- In₃AlAs₄ (No. 38): HISS theoretical electronic band gap 1.32 eV